{"formula": "Sn2Si2CGe3", "sg": "Pm", "xc": "PBE+D3", "ΔE_f [eV/atom]": 0.27}
{"formula": "Sc2YAs3", "sg": "P4/mmm, No. 123", "xc": "PET-MAD-S 1.6 (machine-learned potential)", "ΔE_f [eV/atom]": -1.65}
{"formula": "AlGa2InAs4", "sg": "Cm, No. 8", "xc": "revPBE", "remark": "doubtful: it includes the strain energy of another functional's geometry", "ΔE_f [eV/atom]": -0.33}
{"formula": "Y3ScO6", "sg": "P3m1", "xc": "DFT (PBE)", "ΔE_f [eV/atom]": -3.57}
{"formula": "NbWAl6", "sg": "Cmmm", "xc": "MACE-MPA-0 (machine-learned potential)", "ΔE_f [eV/atom]": -0.30}
{"formula": "SnSi5C6", "sg": "P3m1, No. 156", "xc": "r2SCAN meta-GGA", "ΔE_f [eV/atom]": -0.07}
{"formula": "SnCoAu2", "sg": "P-6m2, No. 187", "xc": "PET-OMat-S (machine-learned potential)", "remark": "not the ground state; doubtful: it relaxed to a cell whose proportions differ from the given one's by over 8%", "ΔE_f [eV/atom]": 0.25}
{"formula": "Tl3Ru", "sg": "P4_2/mnm, No. 136", "xc": "SCAN", "remark": "doubtful: it includes the strain energy of another functional's geometry", "ΔE_f [eV/atom]": 0.17}
{"formula": "Nb5C6", "sg": "P6_3/mcm, No. 193", "xc": "DFT (PBEsol)", "ΔE_f [eV/atom]": -0.15}
{"formula": "LiLaHfZrO6", "sg": "I-4", "xc": "MACE-MPA-0 (machine-learned potential)", "ΔE_f [eV/atom]": -3.32}
{"formula": "B2 VRu", "sg": "Pm-3m", "xc": "DFT (PBEsol)", "ΔE_f [eV/atom]": -0.21}
{"formula": "NiSi", "sg": "Pmmn, No. 59", "xc": "DFT (PBE)", "ΔE_f [eV/atom]": -0.45, "experiment": "NiSi (Pnma): formation enthalpy -20.6 kcal/mol, or -0.447 eV/atom (298 K)"}
{"formula": "GaAuSe2", "sg": "P3m1, No. 156", "xc": "PET-MAD-S 1.6 (machine-learned potential)", "ΔE_f [eV/atom]": -0.26}
{"formula": "PtPdGe2", "sg": "P4mm, No. 99", "case": "Pmm2 starting configuration", "xc": "AM05", "remark": "doubtful: it includes the strain energy of another functional's geometry", "ΔE_f [eV/atom]": -0.44}
{"formula": "Mo2CoNi2", "sg": "I4mm", "xc": "MACE-MPA-0 (machine-learned potential)", "ΔE_f [eV/atom]": 0.06}
{"formula": "PdRu3Li3O8", "sg": "R-3m, No. 166", "xc": "SCAN", "remark": "doubtful: it includes the strain energy of another functional's geometry", "ΔE_f [eV/atom]": -1.27}